Simulation summary

crystal, symmetry, system, functional, result, measured
NiO2, Pbcn, -, r2SCAN+U+rVV10, net magnetic moment μ 0.00 Bohr magnetons per atom, -
PdSnS, P213, -, HSE06, theoretical minimum direct band gap 0.70 eV, -
Mg3VO4, Pm-3m, temperature: 300, Boltzmann equation in r2SCAN+U, mean fractional linewidth ⟨Γ/ω⟩ at T = 300 K from the r2SCAN+U phonon Boltzmann equation 0.69 %; wave-like tunneling fraction of the lattice thermal conductivity at 300 K from the Boltzmann transport equation with r2SCAN+U 1.32 %, -
NiCu2Al6, I4/mmm, -, r²SCAN, net magnetic moment μ 0.00 Bohr magnetons per atom, -
RbHgAlSe3, P21/c, temperature: 300, "Boltzmann equation in PET-MAD, on a structure that the potential relaxed and DFT didn't", "direction-averaged lattice thermal conductivity at 300 K from the phonon BTE with a machine-learning interatomic potential 0.30 W/m·K; MLIP-BTE lattice thermal conductivity κ_L in the best-conducting direction at 300 K 0.50 W/m·K; lattice contribution to the thermal conductivity at 300 K, minimized over direction (Boltzmann equation, ML interatomic potential) 0.16 W/m·K; max/min LTC anisotropy at 300 K (MLIP-BTE) 3.11; average lattice thermal conductivity without isotope scattering at 300 K from the Boltzmann transport equation with a machine-learned interatomic potential 0.30 W/m·K; mean ratio of phonon linewidth to phonon frequency at 300 K from the Boltzmann equation with MLIP force constants 5.10 %", -
TiTaS4, P2/m, -, r2SCAN+rVV10, plasma frequency ω_p along a 3.99 eV; b-axis plasma frequency 4.52 eV; plasma frequency along the c axis 1.24 eV; max. eigenvalue of the ω_p tensor 4.52 eV, -
AlTiSbO6, P42nm, -, r²SCAN, bulk modulus B_0 227 GPa, -
YSiAsO6, P312, -, DD-r2SCANH with spin-orbit coupling, difference between the lowest direct and fundamental band gaps (E_dir − E_g) in DD-r2SCANH 0.15 eV, -
ordered BeTe0.5Se0.5, I-42d, temperature: 300, r2SCAN+rVV10, lattice thermal conductivity κ_L in the c direction at 300 K from the phonon BTE with the r2SCAN functional 44.70 W/m·K, -
TiVAlN, P63mc, -, r²SCAN, volume per atom 12.3 Å^3/atom, -
Fe2MoO6(010) surface, Pbcn, -, r2SCAN+U, surface energy per unit area 0.84 J m-2, -
V5Mn7Fe4, P-43m, (111) surface, r²SCAN, surface energy per unit area 2.16 J m-2, -
Mg3NiO4, I4/mmm, -, r2SCAN+U+rVV10, net magnetic moment μ 0.00 Bohr magnetons per atom, -
Sc4GaGe3O4, P-4m2, (103) surface, r²SCAN, surface energy per unit area 0.97 J m-2, -
CH2O2F2, C2/c, -, r²SCAN, net magnetic moment μ 0.00 Bohr magnetons per atom, -
AlBO3, P21/c, "gap: HSE06, wavelength: 455, thickness: 500", r2SCAN with independent particles and HSE06's gap, spread in the absorption edge across light polarizations 0.23 eV; absorption coefficient at 455 nm 0.00 per μm; maximum theoretical power conversion efficiency (PCE) of a solar absorber layer 500 nm thick 0.0 %; ε_∞ (IPA) 2.88; Abbe's number 109.0, -
Co4Be17Al3, P-4m2, -, r²SCAN, net magnetic moment μ 0.00 Bohr magnetons per atom, -
delafossite CuCoO2, R-3m, temperature: 300, r2SCAN+U+rVV10, "largest principal value of the r2SCAN+U BTE lattice thermal conductivity tensor at 300 K 125.21 W/m·K; directionally averaged isotopically pure lattice thermal conductivity κ_lat at 300 K from the Boltzmann transport equation with r²SCAN+U 128.03 W/m·K; 4-phonon to total scattering rate ratio τ_4ph⁻¹/τ_tot⁻¹ for heat-carrying modes (phonon BTE, r2SCAN+U, 300 K) 12.0 %; Λ_50 (r2SCAN+U phonon BTE, 300 K) 149.7 nm; κ_L along a at 300 K (BTE, r2SCAN+U) 125.21 W/m·K; κ_lat,b (300 K, BTE, r²SCAN+U) 125.21 W/m·K", -
HgAl2SiSb4, I-42m, -, r²SCAN, net magnetic moment μ 0.00 Bohr magnetons per atom, -
Ag3Ir5S9, R-3, -, "HSE06, of the electrons alone, at long wavelengths", refractive index 3.244; birefringence magnitude 0.213, -
Zn5Be4Fe3Si6O24, P1, -, r2SCAN+U, ΔE_f -2.54 eV/atom, -
Y2NBrF, P-3m1, -, "r2SCAN+D4, for the best-conducting or the mean polarisation", "interband onset energy (interband ε₂ = 1, best-conducting or average polarisation) 0.95 eV; E_pl of the lowest plasmon mode (best-conducting or average polarization) 2.10 eV", -
CsNaV2O6, C2/c, -, r²SCAN, ρ_calc 3.51 g/cm3; energy above the lowest-energy combination of other phases 10 meV/atom; crystal binding energy relative to isolated atoms 5.33 eV/atom, -
TlHg3Cd3GeAs3S12, R3, -, r2SCAN+rVV10, ΔE_f -0.36 eV/atom, -
MnZn3(21-30) surface, P63/mmc, -, r²SCAN, workfunction 4.41 eV, -
MgMo2S4, P-1, -, HSE06, theoretical energy gap 1.24 eV, -
In5Te6, C2/m, -, r2SCAN+rVV10, volume per atom 30.4 Å^3/atom, -
Li3MgB6C6, P-31m, -, r²SCAN, volume per atom 8.7 Å^3/atom, -
AgCuSiTe3, Cc, -, r²SCAN, volume per atom 28.1 Å^3/atom, -
LaTaO4, P2/c, -, "r2SCAN, quasi-harmonic to first order", α_V/3 at 300 K (r2SCAN) 7.4 10⁻⁶/K; r2SCAN average linear TEC in the range 300–1000 K 8.4 10⁻⁶/K; average Grüneisen parameter at 300 K (r2SCAN) 1.32; constant-volume thermal pressure coefficient at 300 K from the r2SCAN functional 3.08 MPa/K; r2SCAN a-axis CTE at 300 K 3.2 10⁻⁶/K; linear thermal expansion coefficient along the b axis at 300 K (r2SCAN) 12.3 10⁻⁶/K, LaTaO4 (layered perovskite): linear thermal expansion coefficient 5.33 10⁻⁶/K (dilatometry)
RbMoF4, P21/c, -, r²SCAN, maximum local magnetic moment 1.61 Bohr magnetons; μ_0M 0.00 T; energy change from FM to the most stable non-FM ordering -76 meV per magnetic atom, -
SiP4Se2, P-1, -, r²SCAN, theoretical Kane energy at the minimum direct band gap 1.83 eV, -